Calculated properties

Compound & Case & Functional & Remark & Work function φ [eV] \\
\hline
WNbTe4 & sheet & GGA-PBE & - & 4.90 \\
HfMoN2Cl2 & two-dimensional (2D) nanosheet & GGA-PBEsol & doubtful & 4.80 \\
ZrSnSe4 & two-dimensional (2D) nanosheet & LDA & - & 6.02 \\
TaMoS4 & two-dimensional (2D) nanosheet, in-plane uniaxial ε = +1%, ⊥ shortest lattice translation & PBE+SOC & - & 5.95 \\
HfTaS2Te2 & two-dimensional (2D) nanosheet & PBEsol+SOC & - & 4.70 \\
lanthanum tritelluride & two-dimensional (2D) nanosheet & HSE06 & doubtful: this k-mesh is coarse for a metal & 5.11 \\
titanium diselenide & two-dimensional (2D) nanosheet, biaxially strained in plane by -3% & vdW-DF-cx & - & 5.42 \\
ordered Zr0.5Ti0.5Se1.5Te0.5 & two-dimensional (2D) nanosheet & GGA-PBE & doubtful & 4.97 \\
PdTaNbS6 & two-dimensional (2D) nanosheet & optB86b-vdW & - & 5.66 \\
NbZrS2Te2 & two-dimensional (2D) nanosheet, biaxially strained in plane by -1.2% & r2SCAN+rVV10 & - & 4.87 \\
HfSnSe4 & two-dimensional (2D) nanosheet & LDA & - & 6.01 \\
VSTe & two-dimensional (2D) nanosheet & GGA-PBE & doubtful & 4.53 \\
HfSnSe2Te2 & two-dimensional (2D) nanosheet, biaxially strained in plane by +3% & RPBE & doubtful & 5.60 \\
Hf3TaS6Se2 & two-dimensional (2D) nanosheet, biaxially strained in plane by +6% & SCAN & - & 5.18 \\
Ga2SeTe2 & two-dimensional (2D) nanosheet, at the lattice parameters of Sb2SeTe2 & GGA-PBE & doubtful & 5.32 \\
CuNiBr4 & two-dimensional (2D) nanosheet & WC & - & 5.89 \\
niobium diselenide & two-dimensional (2D) nanosheet & LDA & - & 5.18 \\
Nb2Se2STe & sheet & GGA-PBE & doubtful & 5.21 \\
HfPtSe10 & two-dimensional (2D) nanosheet & GGA-PBEsol & - & 5.28 \\
KGaSSe & two-dimensional (2D) nanosheet & MS2 & doubtful & 7.31 \\
GeSSe & two-dimensional (2D) nanosheet, biaxially strained in plane by -3% & PBE+D3(BJ) & doubtful & 5.48 \\
Mo2ReS3Se3 & sheet, -2% biaxial strain in its plane & GGA-PBE & doubtful & 3.97 \\
CoRhS2Br2 & two-dimensional (2D) nanosheet & GGA-PBE & doubtful & 5.66 \\
ordered Hf0.25Ti0.75Se1.5S0.5 & two-dimensional (2D) nanosheet & GGA-PBEsol & doubtful & 5.40 \\
ordered NbMoS2.5Se1.5 & two-dimensional (2D) nanosheet, biaxially strained in plane by +1% & GGA-PBE & - & 5.77 \\
VSnS4 & two-dimensional (2D) nanosheet & GGA-PBEsol & - & 5.92 \\
Zn3GeSe4 & sheet & LDA & doubtful & 5.10 \\
ordered Sn0.5Ge0.5Se2 & two-dimensional (2D) nanosheet, at the lattice parameters of SnGeS4 & GGA-PBE & - & 5.11 \\
ordered W0.5Mo0.5O3 & two-dimensional (2D) nanosheet & GGA-PBE & doubtful & 7.88 \\
ZrTe2 & sheet, +0.5% uniaxial strain along a shortest lattice vector & MS2 & - & 5.00 \\
tantalum diselenide & two-dimensional (2D) nanosheet & LDA & - & 5.69 \\
WSe2 & sheet, on the lattice of PtSe2 & GGA-PBE & - & 4.93 \\